Simulation summary

formula & symmetry & system & functional & result \\
\hline
ScAl2N3 & I-4m2 & -0.75% uniaxial strain along [100] & PET-OMat-S (machine-learned potential) & E$_{strained}$ − E$_{unstrained}$ 0.537 meV atom⁻¹; uniaxial stress σ (positive in tension) -1.883 GPa \\
AlB2-type TaB$_2$ & P6/mmm & biaxial ε$_∥$ = +2.4%, (10$\bar{1}$0) plane & PET-MAD-S 1.6 (machine-learned potential) & E$_{strained}$ − E$_{unstrained}$ 16.65 meV atom⁻¹; half-trace of the in-plane stress tensor (compression negative) 11.89 GPa \\